When a Ca(Al)-Ti(Al) pair in Al1 N1 (charge -1, spin 1/2, about Cs symmetry, nucleus: Ti with 4 N at 1.90 to 2.05 Å, part of the defect and with the most spin) is calculated with r²SCAN on HSE06 geometries (remark: not checked against measurements), the nuclear quadrupole coupling constant CQ of ⁴⁷Ti is 23.3 MHz.

We ran r²SCAN on HSE06 geometries on the Pd(Ti) defect in rutile TiO₂ (charge -1, spin 1/2, about D2h symmetry, nucleus: Ti with 6 O at 1.87 to 2.00 Å, 3.58 Å from the atom with the most spin, mean of 4 alike) (remark: not checked against measurements) and found that its nuclear quadrupole coupling constant CQ of ⁴⁷Ti is -27.5 MHz.